r2SCAN+rVV10 run on MgZnSe2 (P-4m2), carbon interstitial, alloy with an ordered atomic arrangement (remark: this charge state isn't settled) finished: nearest-neighbour distance d_NN of C (neighbour: Se), charge +3 = 1.91 Å, nearest-neighbour distance d_NN of C (neighbour: Se), charge +2 = 1.88 Å, nearest-neighbour distance d_NN of C (neighbour: Zn), charge +1 = 1.91 Å, nearest-neighbour distance d_NN of C (neighbour: Se), charge 0 = 1.85 Å, nearest-neighbour distance d_NN of C (neighbour: Se), charge -1 = 1.91 Å
r2SCAN ΔSCF run on amorphous-phase In2O3, O atom (of a hydroxyl; neighbours In at 2.19 Å (which has 6 O), In at 2.27 Å (6 O), In at 2.29 Å (5 O); H at 0.973 Å; 0.97 Å from the defect) at interstitial H (charge -1; as a hydroxyl; nearest metals In at 2.6 Å, In at 2.7 Å, In at 2.7 Å, In at 2.9 Å and In at 3.5 Å) (remark: a learned potential made the glass; it may ionize in a larger cell; metals trap two of the electrons, and in HSE06 such forms are almost never as stable as charge +1; includes a lasting rearrangement of the glass; without the cell's charged background, about 0.2 eV higher per unit of positive charge) finished: O 1s core-level binding energy shift relative to the O average in the defect-free film = 1.96 eV
RPBE at r2SCAN's lattice run on c-BN, carbon–magnesium defect pair (C(B)–Mg(B)), charge 0, Cs symmetry, atom: the defect's C, with 4 N as neighbours finished: Einstein frequency along the stiffest axis (all other atoms fixed) = 1014 1/cm
HISS run on Si dangling bond (backed by three C) with As in place of the Si near the interface of nitrided SiO2 on the polar faces of 4H-SiC, nitrided SiO2/4H-SiC interface 1 (Si face, (0001)), 0.7 Å into the 4H-SiC (remark: one site in one model; shallow levels aren't counted) finished: equilibrium charge state for E_F = E_VBM of 4H-SiC = 1 e, stable charge state at the CBM of 4H-SiC = 0.00 e
hybrid DFT (HSE06) run on monoclinic Ga2O3, calcium–iron defect pair (Ca(Ga)–Fe(Ga)), charge -1, spin 5/2, on the Ga site with 6 O at a mean 2.00 Å and the Ga site with 6 O at a mean 2.00 Å, about C1 symmetry, nucleus: Ca with 6 O at 2.16 to 2.31 Å, part of the defect, 3.08 Å from the atom with the most spin (remark: the isotropic part lacks core polarization) finished: isotropic hyperfine coupling constant a_iso of ⁴³Ca = -0.41 MHz, anisotropic ⁴³Ca hyperfine constant b (A∥ = a + 2b) = -0.17 MHz
DFT (r2SCAN) run on amorphous mixed oxide of indium, gallium and zinc in the atomic proportions 5:1:3, O atom (bonded to 3 In and 1 Zn; 2.91 Å from the defect) at interstitial H (charge +1; as a hydroxyl; nearest metals Zn at 2.4 Å, Zn at 2.5 Å, Zn at 2.5 Å, In at 2.6 Å and In at 2.7 Å) (remark: not checked against measurements; a learned potential made the glass; the structure isn't a minimum in HSE06; includes a lasting rearrangement of the glass; without the cell's charged background, about 0.2 eV higher per unit of positive charge; with the core hole its sign may differ) finished: initial-state contribution to the O 1s binding energy shift from the average over O atoms in the defect-free film = 0.12 eV, initial-state O 1s core-level binding energy shift relative to the same atom in the defect-free structure = 0.10 eV
DFT (r2SCAN) run on bromellite (BeO), fluorine–hydrogen defect pair (F(O)–H(i)), charge -2, Cs symmetry, atom: the defect's F, with 3 Be as neighbours finished: single-atom spring constant k_max along the stiffest direction with all other atoms clamped = 35.9 eV/Å², on-site IFC (intermediate axis, other atoms fixed) = 7.51 eV/Å², minimum principal value of the onsite force-constant tensor Φ_ii (all other atoms clamped) = 4.51 eV/Å²
DFT-PBEsol run on clean GaN(10-10), band of the torsion of CH3 bonded to N (one mode per cell) at the reacting site after the step Hf(NMe2)4 → Hf(NMe2)3* + NMe2*, lateral cell size 1.0 nm² (remark: not checked against measurements; the product may have lower forms; rough, from few k-points) finished: in-plane infrared intensity I_x + I_y per cell = 20 km/mol
DFT (r2SCAN) run on β-Si3N4, phosphorus–vacancy defect pair (P(Si)–V(N)), on N bonded to 3 Si at 1.74 Å on average, magnetization 0 μB per cell at charge 0 and 1 μB per cell at charge -1 (remark: one charge is never the lowest (negative U); such values missed their lab check) finished: relaxation energy in charge state 0, from the equilibrium geometry of charge state -1 = 1.09 eV, Huang–Rhys factor in charge state 0, starting from the geometry of charge state -1 = 19, ħΩ (charge 0, 0/-1 configuration coordinate) = 50 meV, relaxation energy in charge state -1, from the equilibrium geometry of charge state 0 = 0.99 eV, Huang–Rhys factor in charge state -1, starting from the geometry of charge state 0 = 18, ħΩ (charge -1, 0/-1 configuration coordinate) = 49 meV
HSE06 on r2SCAN geometries run on amorphous mixed oxide of indium, gallium and zinc in the atomic proportions 3:2:1, O atom (bonded to 2 In and 1 Ga; 2.62 Å from the defect) at interstitial H (charge -1; as a hydroxyl; nearest metals Ga at 2.3 Å, In at 2.5 Å, Ga at 2.5 Å, In at 2.6 Å and In at 2.9 Å) (remark: such values missed their lab check; a learned potential made the glass; metals trap two of the electrons, and in HSE06 such forms are almost never as stable as charge +1; includes a lasting rearrangement of the glass) finished: ¹⁷O QCC (C_Q) = 5.28 MHz
HSE06 on r2SCAN geometries run on amorphous mixed oxide of indium, gallium and zinc in the atomic proportions 2:1:1, O atom (bonded to 3 In; 2.99 Å from the defect) at an O vacancy holding two H (charge 0; as two H on metals; the missing O was bonded to 3 In; nearest metals In at 1.9 Å, In at 2.1 Å, In at 2.3 Å, In at 3.1 Å and Ga at 3.4 Å) (remark: such values missed their lab check; a learned potential made the glass) finished: ¹⁷O QCC (C_Q) = 4.29 MHz
PBEsol ΔSCF on r2SCAN+rVV10 geometries run on bare Mo(110) slab, Si atom (bonded to H and Cl, and to 3 Mo of the surface) of intact adsorbed SiH3Cl, adsorbed at a surface density of 0.89 × 10¹⁴ per cm² (remark: its lab check passed, but had no case like this; at best metastable, as a reacted form is lower) finished: BE(Si 2p3/2) relative to the Fermi edge with single-line experimental calibration = 100.71 eV